Simulation summary

rutile TiO2, copper incorporated on the titanium sublattice (CuTi), charge -1, spin 1, about D2h symmetry, nucleus: Ti with 6 O at 1.90 to 1.99 Å, 2.92 Å from the atom with the most spin, mean of 2 alike | PBEsol on HSE06 geometries (remark: hardly checked against measurements for such a metal) | ⁴⁷Ti isotropic hyperfine coupling constant: 0.81 MHz | titanium-47 axial hyperfine parameter b, defined by A∥ = a + 2b: 0.22 MHz
4H-SiC, titanium incorporated on the silicon sublattice (TiSi), 4H polytype, charge -1, spin 1/2, on the quasi-cubic site of Si, about C1 symmetry, nucleus: Ti with 4 C at 2.02 to 2.12 Å, part of the defect and with the most spin | PBEsol on HSE06 geometries (remark: transition-metal guests' couplings missed their lab check; not fully relaxed; sensitive to the k-mesh; much of the isotropic part may be the PAW potential's error; the orbital term is left out, and may be large) | ⁴⁷Ti isotropic hyperfine coupling constant: 15.6 MHz
antiferrodistortive SrTiO3, titanium vacancy (VTi), charge -3, spin 1/2, about C1 symmetry, nucleus: Ti with 6 O at 1.86 to 2.06 Å, 1.94 Å from the atom with the most spin | r2SCAN on HSE06 geometries (remark: this charge is never the stable one; some of the distortion may be the host's own; in a test radical the isotropic part was over 25% off the all-electron value) | ⁴⁷Ti isotropic hyperfine coupling constant: 5.73 MHz | titanium-47 axial hyperfine parameter b, defined by A∥ = a + 2b: -0.54 MHz
monoclinic HfO2 in P21/c, interstitial Ti, charge +3, spin 1/2, about C1 symmetry, nucleus: Ti with 6 O at 1.89 to 2.67 Å and 2 Hf at 2.57 to 2.69 Å, part of the defect and with the most spin | DFT-HSE06 (remark: transition-metal guests' couplings missed their lab check; much of the isotropic part may be the PAW potential's error; the orbital term is left out, and may be large) | ⁴⁷Ti isotropic hyperfine coupling constant: 18.0 MHz